{"formula": "MnP-type RhSb", "xc": "r2SCAN meta-GGA", "remark": "metallic, and in good metals electrons carry most of the heat", "K/G": 2.31, "speed of sound (longitudinal) [km/s]": 4.81, "speed of sound (transverse waves) [km/s]": 2.52, "vm [km/s]": 2.82, "Debye temperature [K]": 317, "glass limit of κ_lat [W/m·K]": 0.78}
{"formula": "Ba2Mg4InGa3", "sg": "P-4m2", "xc": "r2SCAN meta-GGA", "magnitude of CQ(In) [MHz]": 252, "frequency of the uppermost In NQR line [MHz]": 41.9}
{"formula": "KCr(CO3)2", "sg": "R-3", "xc": "r2SCAN+U", "zz component of the K electric-field-gradient tensor in its principal axis system [×10²¹ V/m²]": -3.31, "η of the EFG at K": 0.00, "magnitude of CQ(K) [MHz]": 4.82, "frequency of the uppermost K NQR line [MHz]": 2.41, "zz component of the Cr electric-field-gradient tensor in its principal axis system [×10²¹ V/m²]": 0.35, "η of the EFG at Cr": 0.00}
{"formula": "Ti5GaAl2", "sg": "I4/mmm", "xc": "r2SCAN meta-GGA", "elastic modulus c11 [GPa]": 176, "elastic modulus c12 [GPa]": 88.3, "elastic modulus c13 [GPa]": 101, "elastic modulus c33 [GPa]": 154, "elastic modulus c44 [GPa]": 105, "elastic modulus c66 [GPa]": 91.8}
{"formula": "PrNiIn", "sg": "P-62m", "xc": "r2SCAN meta-GGA", "E_f [eV per atom]": -0.48}
{"formula": "CaLa2Se3", "sg": "P-3m1", "xc": "r2SCAN+rVV10", "closest Ca–Se contact distance [Å]": 2.96, "closest La–Se contact distance [Å]": 2.99}
{"formula": "CeMoBO6", "sg": "P21/c", "xc": "r2SCAN+U", "elastic modulus c44 [GPa]": 49.2, "elastic modulus c55 [GPa]": 33.1, "elastic modulus c66 [GPa]": 22.7, "elastic modulus c15 [GPa]": 6.2, "elastic modulus c25 [GPa]": 7.7, "elastic modulus c35 [GPa]": -3.5}
{"formula": "V2MoSn", "sg": "P4/mmm", "xc": "r2SCAN meta-GGA", "number of electrons in occupied 5p states per Sn atom": 3.0, "EF-referenced center of mass of the occupied Sn 5p partial DOS [eV]": -3.90}
{"formula": "Mg3Zn3Ga", "sg": "C2/m", "xc": "r2SCAN meta-GGA", "mean atomic volume [Å³/atom]": 17.6}
{"formula": "Pd8P", "sg": "I4/mmm", "xc": "r2SCAN meta-GGA", "mean atomic volume [Å³/atom]": 14.6}
{"formula": "ZrZnAl2", "sg": "P4/mmm", "xc": "r2SCAN meta-GGA", "plasma energy [eV]": 5.62, "root-mean-square Fermi velocity [×10⁵ m/s]": 9.35, "figure of merit ρ0λ [×10⁻¹⁶ Ω m²]": 15.2, "lowest Drude plasma frequency [eV]": 5.50, "maximum Drude plasma frequency [eV]": 5.85, "resistivity–mean free path product along the best axis [×10⁻¹⁶ Ω m²]": 14.2}
{"formula": "CaHf3Zr2N6", "sg": "C2/m", "xc": "r2SCAN meta-GGA", "elastic modulus c11 [GPa]": 461, "elastic modulus c12 [GPa]": 107, "elastic modulus c13 [GPa]": 104, "elastic modulus c22 [GPa]": 473, "elastic modulus c23 [GPa]": 152, "elastic modulus c33 [GPa]": 448}
{"formula": "Ti2Ni9Zn", "sg": "P4/mmm", "xc": "r2SCAN meta-GGA", "K0 [GPa]": 207}
{"formula": "KScH2As2O8", "sg": "C2/c", "xc": "r2SCAN shifted to the HSE06 gap", "lowest photon energy with direct absorption coefficient α_dir ≥ 1 μm⁻¹ [eV]": 6.55, "calculated absorption onset relative to the band gap [eV]": 0.40, "lowest photon energy with direct absorption coefficient α_dir ≥ 10 μm⁻¹ [eV]": 6.98, "absorption coefficient at 589 nm from direct transitions [per μm]": 0.00, "η_max of an ideal 0.5 μm thick solar cell (direct transitions only) [%]": 0.0}
{"formula": "Ag2RuBr4F2", "sg": "C2/m", "xc": "r2SCAN+rVV10", "intralayer electron effective mass [mₑ]": 4.3, "density-of-states mass of conduction electrons [mₑ]": 3.6, "Nc at room temperature [cm^-3]": 1.7e+20, "splitting between the lowest CB and the next like-spin CB [eV]": 0.05, "hole effective mass [mₑ]": 3.3, "mh* (∥ layers) [mₑ]": 2.3}
{"formula": "Ta3TeBr7", "sg": "Cm", "xc": "r2SCAN+rVV10 shifted to the HSE06 gap", "principal index of refraction at λ = 589 nm with vibration direction 63° from c": 2.45, "index of refraction along b at a wavelength of 589 nm": 2.48, "real part of the refractive index at 589 nm with the electric field 22° off the a axis": 2.50}